Sc3YN2 in P63/mmc, #194 / r2SCAN meta-GGA / density ρ 4.120 g/cm³ / mean nearest-neighbour distance 2.396 Å / lattice parameter a 3.245 Å / lattice parameter c 22.25 Å / average distance from the Y site to its 12 nearest neighbors 3.418 Å
TiCu2Al5 in I4/mmm, #139 / r2SCAN meta-GGA / density ρ 4.515 g/cm³ / mean nearest-neighbour distance 2.594 Å / lattice parameter a 3.970 Å / lattice parameter c 14.46 Å / average distance from the Cu site to its 12 nearest neighbors 2.640 Å
Mg4RuZn3 in P4/mmm / r2SCAN meta-GGA / density ρ 4.908 g/cm³ / mean nearest-neighbour distance 2.760 Å / lattice parameter a 3.303 Å / lattice parameter c 12.24 Å / average distance from the Zn site to the atoms in its nearest-neighbour shell 2.957 Å
Ca3GeO5 in P-43m / HSE06 hybrid DFT / density ρ 3.486 g/cm³ / mean nearest-neighbour distance 2.042 Å / lattice parameter a 5.065 Å / average distance from the Ca site to its 6 nearest neighbors 2.433 Å [experiment: Ca3GeO5 (triclinic, P-1): density 3.55 g/cm³]